GaSe homobilayer, both layers in the same orientation, stacked AbbA AbbA, anion sites in capitals, lowest plane first, at a biaxial strain of +2%; rev-vdW-DF2 (remark: not checked against measurements; sensitive to the choice of valence shells); energy relative to AbbA BccB stacking 74.67 meV per unit cell; interlayer spacing between the facing atomic planes 3.865 Å
bilayer of GaSe-type GaInSe2 (Se-Ga-In-Se from the bottom) on GaSe-type GaInSe2 (Se-In-Ga-Se from the bottom) with its upper layer shifted 5/12 of the cell's long diagonal from AbbA AbbA stacking, sites lettered from the bottom, anions in capitals, AbbA BccB is at 1/3; r²SCAN+rVV10 (remark: not checked against measurements); energy relative to AbbA BccB stacking 9.79 meV per unit cell; interlayer spacing between the facing atomic planes 3.305 Å; electrostatic potential step (vacuum above minus below) -10.1 mV
bilayer of GaSe-type Ga2SSe (Se-Ga-Ga-S from the bottom) on GaS midway between AbbA BccB and AbbA CaaC stacking, stacking listed bottom to top, anions in uppercase, layers strained to a common in-plane lattice constant; HSE06-D3(BJ) on r²SCAN+rVV10 geometries (remark: not checked against measurements; sensitive to the layer spacing, which this method didn't relax); energy relative to AbbA BccB stacking 17.77 meV per unit cell